Calculated properties

1. tetragonal HfO2 (P42/nmc), epitaxially strained to the (101) plane of the polar phase at 0% biaxial strain, in its own lowest-energy orientation: r2SCAN+rVV10 Z*(Hf), mean 5.28 e, Z*(O), mean -2.64 e
2. transition state for diffusion of O into the Si-terminated C54-TiSi2(111) surface, axes a < b < c, 1.5 O atoms/nm², between its most stable site on the surface and that up to 2.15 Å deep: rev-vdW-DF2 (remark: the clean surface is partly reconstructed) lower of the two O vibrational frequencies perpendicular to the path (host atoms fixed) 444 cm⁻¹, upper transverse-mode frequency of oxygen in the rigid-lattice approximation 569 cm⁻¹
3. aqueous-phase hydrolysis of the Ga-P linkage by H3O⁺ in the GaCl2(H2O)-PH2 cluster representing GaP, reactants plus 3 explicit H2O, etchant conc. 1 M, hydrolysis route: LC-ωPBE-D3(BJ)/SMD//B3LYP-D4 (remark: this method missed its lab check; the metal has fewer neighbors than in many solids, so may react far more easily than its film; the metal may hold too few waters; ωB97M-V's barriers on metals are below measured ones) largest free energy barrier at 25 °C measured from the reactants or any preceding minimum 47.1 kJ mol⁻¹, log10(k_Eyring/s⁻¹) per bond at 25 °C with 1 mol/L etchant 4.5
4. α-aluminum(III) oxide, nearest-neighbor C_Al–H_i pair, charge +1, spin 1/2, about C1 symmetry, nucleus: C with 3 O at 1.38 to 1.40 Å, part of the defect and with the most spin: PBEsol on HSE06 geometries (remark: this charge is never the stable one) A_iso(¹³C) 369 MHz, dipolar part of the ¹³C hyperfine interaction, (A∥ − A_iso)/2 72.1 MHz, Voronoi spin population of the atom 0.621 electrons
5. amorphous Si2N2O, reaction Si-N + H2O → Si-OH + H-N of one molecule with one Si-N bond, at one 1.88 Å bond picked for a low transition state, with the attacked Si bonded to 4 N, and the leaving N to 3 Si at angles of 89° and 156° to the bond, at the transition state: r2SCAN+rVV10 (remark: a learned potential made the glass; other bonds change too) attacked-Si Bader charge 3.09 e, Bader charge on the leaving N atom -2.23 e, QTAIM charge of the molecule's O atom -1.46 e, atoms-in-molecules (AIM) net charge of the transferred hydrogen 0.67 e
6. reaction of the HF2⁻ anion with Si(OH)F2–OSiH3 (model compound for SiO2) that cleaves the Si–O linkage in water, no further explicit waters, etchant at 1 mol/L, associative path: ωB97M-V/SMD//B3LYP-D4 (remark: this method missed its lab check; with so few waters the separated reactants lie too high, so the etchant seems too reactive) largest free energy barrier at 25 °C measured from the reactants or any preceding minimum 47.0 kJ mol⁻¹, log10(k_Eyring/s⁻¹) per bond at 25 °C with 1 mol/L etchant 4.6, log10 of the bimolecular Eyring rate constant per bond (L mol⁻¹ s⁻¹, 25 °C, dilute limit) 8.8
7. gaseous InCl2(OtBu): PBE0-D3(BJ) shortest In-Cl distance, centre to ligand 2.300 angstrom, longest In-Cl bond length, centre to ligand 2.313 angstrom, d_In-O (central atom-ligand bond) 1.958 angstrom, IAO net atomic charge on the central indium atom 1.12 e, Bader charge of the central In atom 1.69 e
8. CH3O(ads) on Mo(321), periodic surface cell of 1.11 square nanometres: rev-vdW-DF2 (remark: a forced packing, past saturation) work function for an areal density of 12.6 adsorbates per nm² 2.46 eV, average net Bader charge on each adsorbate at 12.6 nm^-2 -0.62 e